Calculated properties

Crystal; Space group; System; Method; Result; measured
AlGa₂P₃; P3m1; under biaxial strain of +1.2% in the (0001) plane; DFT-PBEsol; "a-axis length 3.901 angstrom; cell parameter along the c axis 18.76 angstrom; D_calc 3.484 g/cm3; ⟨dNN⟩ 2.362 angstrom; d_min(Ga–first shell) 2.356 angstrom; largest Ga–ligand distance in the first coordination shell 2.380 angstrom"; -
monoclinic indium monoselenide; -; -; PBE+D3(BJ); "a-axis length 11.85 angstrom; lattice parameter b 4.127 angstrom; cell parameter along the c axis 4.504 angstrom; D_calc 6.251 g/cm3; ⟨dNN⟩ 2.683 angstrom; lattice angle β of the conventional cell 110.8 °"; InSe (phase not stated): density = 5560 kg/m³
Zr₇P₄O₈; P1̄; uniaxially strained by +1.5% along [010]; DFT (r2SCAN); "a-axis length 6.454 angstrom; lattice parameter b 6.840 angstrom; cell parameter along the c axis 7.771 angstrom; D_calc 4.789 g/cm3; ⟨dNN⟩ 2.203 angstrom; d_min(P–first shell) 2.542 angstrom"; -
Ge₂Bi₂Te₅; R3m; -; rev-vdW-DF2; "a-axis length 4.288 angstrom; cell parameter along the c axis 53.99 angstrom; D_calc 6.961 g/cm3; ⟨dNN⟩ 2.990 angstrom"; Ge2Bi2Te5 (trigonal, P-3m1): density = 7.28 g/cm³ (87 K, from X-ray cell)